{"formula": "amorphous Si77Al23 oxynitride with 14% N", "xc": "a learned potential", "density (d) [g cm⁻³]": 2.450, "number density [atoms/nm³]": 73.370, "mean coordination of the cations": 4.032}